Simulation summary

TmRu2Si2 [I4/mmm, no. 139] by r²SCAN → real part ε_1 of the complex permittivity for 633 nm light 6.0, imaginary part of the relative permittivity at 633 nm 14
Ag2AuAl [C2/m, no. 12] by r²SCAN → real part ε_1 of the complex permittivity for 633 nm light -11, imaginary part of the relative permittivity at 633 nm 13
LaZn2GaGe [Imm2] by r²SCAN → real part ε_1 of the complex permittivity for 633 nm light 0.73, imaginary part of the relative permittivity at 633 nm 24
W3Al [Cmcm, no. 63] by r²SCAN → real part ε_1 of the complex permittivity for 633 nm light 8.3, imaginary part of the relative permittivity at 633 nm 31
VIr [Cmcm, no. 63] by r²SCAN → real part ε_1 of the complex permittivity for 633 nm light 16, imaginary part of the relative permittivity at 633 nm 45
Sr3Ca3Pd4 [Amm2] by r²SCAN → real part ε_1 of the complex permittivity for 633 nm light -5.8, imaginary part of the relative permittivity at 633 nm 11
Ta5Ru4Rh [P4/mmm] by r²SCAN → real part ε_1 of the complex permittivity for 633 nm light 8.4, imaginary part of the relative permittivity at 633 nm 24
YMg2Cu2 [I4/mmm, no. 139] by r²SCAN → real part ε_1 of the complex permittivity for 633 nm light -9.7, imaginary part of the relative permittivity at 633 nm 12
ZrCuGa [Imm2] by r²SCAN → real part ε_1 of the complex permittivity for 633 nm light 1.6, imaginary part of the relative permittivity at 633 nm 16
Ir2ZrGe [Cmcm, no. 63] by r²SCAN → real part ε_1 of the complex permittivity for 633 nm light 8.3, imaginary part of the relative permittivity at 633 nm 23
Sc4SnS2 [Cmcm, no. 63] by r²SCAN → real part ε_1 of the complex permittivity for 633 nm light 1.2, imaginary part of the relative permittivity at 633 nm 12
Co3RhSe8 [C2/m, no. 12] by r²SCAN+rVV10 → real part ε_1 of the complex permittivity for 633 nm light 3.1, imaginary part of the relative permittivity at 633 nm 17
Y4CO2N [I4/mmm] by r²SCAN → real part ε_1 of the complex permittivity for 633 nm light 3.4, imaginary part of the relative permittivity at 633 nm 5.3
Sr6AgAu5 [Cmmm, no. 65] by r²SCAN → real part ε_1 of the complex permittivity for 633 nm light -2.4, imaginary part of the relative permittivity at 633 nm 5.1
MgFePt6 [P4/mmm] by r²SCAN → real part ε_1 of the complex permittivity for 633 nm light -14, imaginary part of the relative permittivity at 633 nm 31
La2BC2 [I4/mmm, no. 139] by r²SCAN → real part ε_1 of the complex permittivity for 633 nm light 1.7, imaginary part of the relative permittivity at 633 nm 3.9
Hf4C2Se [R-3m] by r²SCAN → real part ε_1 of the complex permittivity for 633 nm light 1.0, imaginary part of the relative permittivity at 633 nm 16
Ag2HfSn [P4/mmm, no. 123] by r²SCAN → real part ε_1 of the complex permittivity for 633 nm light 7.3, imaginary part of the relative permittivity at 633 nm 16
Sr2Au4Zn3Sn [P-4m2, no. 115] by r²SCAN → real part ε_1 of the complex permittivity for 633 nm light -15, imaginary part of the relative permittivity at 633 nm 19
Nb3C2P [P63/mmc, no. 194] by r²SCAN → real part ε_1 of the complex permittivity for 633 nm light -3.8, imaginary part of the relative permittivity at 633 nm 25
La3MgIn2 [P-3m1, no. 164] by r²SCAN → real part ε_1 of the complex permittivity for 633 nm light -0.78, imaginary part of the relative permittivity at 633 nm 23
Y3GaSi [Cmmm] by r²SCAN → real part ε_1 of the complex permittivity for 633 nm light -4.3, imaginary part of the relative permittivity at 633 nm 15
LaPdAu2Zn2 [Cmmm, no. 65] by r²SCAN → real part ε_1 of the complex permittivity for 633 nm light -7.5, imaginary part of the relative permittivity at 633 nm 8.8
TaMoSe2S2 [P-6m2, no. 187] by r²SCAN+rVV10 → real part ε_1 of the complex permittivity for 633 nm light 13, imaginary part of the relative permittivity at 633 nm 4.0